La₂Ni₃PdP₄ (No. 115) by DFT (r2SCAN) → stiffness matrix element C11 213 GPa, stiffness matrix element C12 98.0 GPa, stiffness matrix element C13 96.7 GPa, stiffness matrix element C33 225 GPa, stiffness matrix element C44 87.4 GPa, stiffness matrix element C66 54.6 GPa
CsBaUCl₆ (No. 163) by r²SCAN+U → formation energy per atom -2.46 eV/atom
Ca₂Co₂Ni₁₅ (No. 166) by DFT (r2SCAN) → ρ × λ (worst axis) 15.3 ×10⁻¹⁶ Ω m², transport spin polarization P_t 68 %
C₂₈H₁₈Eu₂N₄O₁₆S₂ (No. 2) by r²SCAN+rVV10 → 4f orbital population per Eu atom (occupied states) 6.2, normalized first moment of the occupied Eu 4f projected density of states about E_F -1.27 eV, 2p orbital population per C atom (occupied states) 2.6, normalized first moment of the occupied C 2p projected density of states about E_F -5.07 eV, 2p orbital population per O atom (occupied states) 4.8, normalized first moment of the occupied O 2p projected density of states about E_F -3.67 eV
Mg₂HfTiRh₄ (No. 123) by DFT (r2SCAN) → calculated E_g 0.00 eV
BaAs2S4 (P21/c) by r²SCAN+rVV10 → atomic volume 24.8 Å^3/atom
Mg₂SbS (No. 166) by DFT (r2SCAN) → 5s orbital population per Sb atom (occupied states) 1.9, normalized first moment of the occupied Sb 5s projected density of states about E_F -9.46 eV, 5p orbital population per Sb atom (occupied states) 4.3, normalized first moment of the occupied Sb 5p projected density of states about E_F -2.69 eV, 3p orbital population per S atom (occupied states) 5.4, normalized first moment of the occupied S 3p projected density of states about E_F -4.70 eV
cubic iron monogermanide by DFT (r2SCAN) → ratio of absorption cross-section to particle volume for a small sphere suspended in water at wavelengths of 400 to 700 nm 10 μm²/μm³, ratio of absorption cross-section to particle volume for a small sphere suspended in water at wavelengths of 700 to 1350 nm 4.0 μm²/μm³